Task: estimate the r²SCAN+rVV10 with HSE06 band edges result for P63/mmc Ti(10-10) on Pn-3m SiC2N4(100), fit 2 (remark: this method failed a lab check: a barrier's change between two metals on one substrate).
Answer: electron barrier height 2.16 eV and hole barrier height 3.41 eV

Task: estimate the r²SCAN+rVV10 result for R-3m CuGaO2(01-12) on Pbca PdSe2(001).
Answer: work of separation per unit area 0.540 J/m2, shortest nearest-neighbour distance across the interface 2.74 angstrom and interface dipole potential step ΔV 0.0852 eV